{"compound": "SnGeSi2O8", "space_group": "#143", "system": "biaxial ε∥ = +1.6%, (0001) plane", "method": "MACE-MPA-0 (machine-learned potential)", "E(ε) − E(0) [meV per atom]": 1.701, "average of the two in-plane principal stresses (tension taken as positive) [GPa]": 0.924}
{"compound": "Sn2Si3C5", "space_group": "Cm", "system": "-1.2% uniaxial strain along [010]", "method": "MACE-MPA-0 (machine-learned potential)", "E(ε) − E(0) [meV per atom]": 1.601, "uniaxial stress (tension positive) [GPa]": -3.407}
{"compound": "β-tin Si", "space_group": "I41/amd", "system": "+2% biaxial strain in the (001) plane", "method": "PET-OMAD-S (machine-learned potential)", "E(ε) − E(0) [meV per atom]": 7.680, "average of the two in-plane principal stresses (tension taken as positive) [GPa]": 3.959}
{"compound": "2H-carborundum", "system": "biaxial ε∥ = +2%, (0001) plane", "method": "DFT (PBEsol)", "E(ε) − E(0) [meV per atom]": 14.78, "average of the two in-plane principal stresses (tension taken as positive) [GPa]": 11.08}
{"compound": "beta-tin(IV) nitride", "system": "+2% biaxial strain in (11-20), no Poisson relaxation", "method": "DFT-LDA", "E(ε) − E(0) [meV per atom]": 11.76, "average of the two in-plane principal stresses (tension taken as positive) [GPa]": 5.723}
{"compound": "InGaSb2", "space_group": "Cm", "system": "-1.2% biaxial strain in the (100) plane", "method": "DFT (PBEsol)", "E(ε) − E(0) [meV per atom]": 3.033, "average of the two in-plane principal stresses (tension taken as positive) [GPa]": -1.262}
{"compound": "Fe3Ni4", "space_group": "#12", "system": "biaxial ε∥ = -2%, (100) plane", "method": "EAM (force field)", "E(ε) − E(0) [meV per atom]": 11.75, "average of the two in-plane principal stresses (tension taken as positive) [GPa]": -9.278}
{"compound": "monoclinic KO3Cl", "system": "[100]–[010] shear strain: +2.25%", "method": "r²SCAN+D4", "E(ε) − E(0) [meV per atom]": 0.502, "τ [GPa]": 0.432}
{"compound": "niobium monophosphide", "space_group": "#109", "system": "biaxial ε∥ = -3%, (001) plane", "method": "PET-MAD-S 1.6 (machine-learned potential)", "E(ε) − E(0) [meV per atom]": 30.11, "average of the two in-plane principal stresses (tension taken as positive) [GPa]": -10.61}
{"compound": "cadmium indium selenide", "space_group": "#121", "system": "biaxial ε∥ = +1.2%, (001) plane", "method": "DFT (PBEsol)", "E(ε) − E(0) [meV per atom]": 1.198, "average of the two in-plane principal stresses (tension taken as positive) [GPa]": 0.603}
{"compound": "Sc2In3Al3N8", "space_group": "#35", "system": "[100]–[001] shear strain: +2.25%", "method": "PET-OMAD-S (machine-learned potential)", "E(ε) − E(0) [meV per atom]": 1.643, "τ [GPa]": 1.779}
{"compound": "Zr3P2S3", "space_group": "#189", "system": "-1.5% [0001] uniaxial strain", "method": "PET-OMAD-S (machine-learned potential)", "E(ε) − E(0) [meV per atom]": 1.832, "uniaxial stress (tension positive) [GPa]": -2.030}